compound & space group & system & method & WF [eV] \\
\hline
Lu6Te2S & P21/c & (10-1) surface & r²SCAN & 2.89 \\